Computed values

DFT-r2SCAN gives W3Y2Si4 [P21/c, no. 14] a real part of the dielectric constant at a wavelength of 633 nm of 5.1 and an imaginary part of the dielectric function at 633 nm of 19.